Q: What does HSE06 on r2SCAN geometries give for an O atom (bonded to 2 In and 1 Zn; 2.94 Å from the defect) at an O vacancy holding two H (charge +2; as one H on metal and a hydroxyl; the missing O was bonded to 2 In, 1 Ga and 1 Zn; nearest metals Zn at 2.0 Å, Ga at 2.1 Å, In at 2.6 Å, In at 2.7 Å and Ga at 3.3 Å) in InGaZnO4 (amorphous, low density, 4.75 g/cm³) (remark: such values missed their lab check; a learned potential made the glass)?
A: The C_Q(¹⁷O) is 5.83 MHz.